First-principles data

4H-SiC, Pt substituting for Si (Pt_Si), 4H polytype, charge +1, spin 1/2, on the hexagonal site of Si, about Cs symmetry, nucleus: Si with 4 C at 1.87 to 1.90 Å, 3.14 Å from the atom with the most spin / DD-PBE0 on HSE06 geometries (remark: the isotropic part lacks core polarization) / Fermi-contact hyperfine coupling a for silicon-29: -20.6 MHz / ²⁹Si anisotropic HFCC A_aniso (A∥ = A_iso + 2A_aniso): -1.54 MHz